Simulation summary

| crystal | symmetry | system | functional | remark | result |
|---|---|---|---|---|---|
| In4GaAl2P7 | R3m | -3% uniaxial strain along [11-20] | GGA-PBE | - | harmonic mean of the directional hole effective masses 0.202 m0; total energy per atom referenced to zero strain 6.934 meV/atom; longitudinal stress in uniaxial tension (+) or compression (−) -3.097 GPa |
| orthorhombic MnNiF4 | Cmmm, no. 65 | - | RPBE | doubtful | harmonic mean of the directional hole effective masses 3.036 m0 |